orthorhombic Ti2AgAl3 in Cmmm, No. 65, biaxially strained by +1.5% in the (010) plane, cell otherwise fixed by PET-OMat-S (machine-learned potential) → energy relative to the unstrained structure 5.239 meV atom⁻¹, mean in-plane stress σ∥ (positive = tensile) 3.300 GPa
hexagonal SrPt3Ga2 in P6/mmm, No. 191 by hybrid DFT (HSE06) → D(E) averaged from about 0.2 eV below to about 0.2 eV above EF 0.228 states/eV per atom
trigonal ZnPb2Se3 in P-3m1, No. 164 by DFT (PBEsol) (remark: without LO-TO splitting) → highest Γ-point phonon frequency 160 cm-1
monoclinic Ba2N2Br in C2/c, No. 15, [100] axis strained uniaxially by -2.4% by DFT (PBEsol) → min. optical phonon freq. at Γ (imag. as negative) 64.43 cm-1
monoclinic Ga2BNP2 in Cm, No. 8 by AFQMC → cohesive energy per atom 4.363 eV/atom
tetragonal Mn3Ge in I4/mmm, No. 139, (100) plane strained biaxially by -0.5% by DFT (PBEsol) (remark: not the ground state) → magnetic moment 1.16 Bohr magnetons per atom; vs experimental value: unstrained Mn3Ge (D0_22, I4/mmm): saturation moment per atom 0.23 μB (298 K, composition Mn3.4Ge)
orthorhombic Ti4Pt4Sn3Si in Pmm2, No. 25 by PET-OMat-S (machine-learned potential) (remark: without LO-TO splitting) → highest Γ-point phonon frequency 316 cm-1
tetragonal BaPt2Zn2 in I4/mmm, No. 139 by CHGNet 0.3.0 (machine-learned potential) → atomic volume 21.5 Å3/atom